DFT results

Within r2SCAN meta-GGA, an O atom (bonded to 2 In and 1 Zn at 1.93 to 2.20 Å) in amorphous In-Ga-Zn oxide (In:Ga:Zn = 1:2:1) (defect-free, quenched sample 1) (remark: such values missed their lab check; a learned potential made the glass) is found to have a nuclear quadrupole coupling constant C_Q of ¹⁷O of 5.60 MHz and an EFG asymmetry parameter η of 0.64.